At the r2SCAN+rVV10 level, a surface N atom (bonded to 2 H, and to C of the adsorbate; donating an H bond to O; 1.7 Å above the adsorbate-free surface's top heavy atom) beside reacted W(CO)6 (turned into C6H2NO6W (with NH2 from the slab, on Hf)) on aminated monoclinic HfO2(001), with 3.8 bridging NH2 and 3.8 bridging OH per nm² (coverage 0.95 per nm²) (remark: the surface is metastable, as it has a lower form; other products may be lower) shows a smallest bonded N–H distance of 1.00 Å, a N-H bond length (max) of 1.02 Å, a surface–adsorbate N–C bond length of 1.33 Å and a H···O distance of the donated hydrogen bond of 1.99 Å.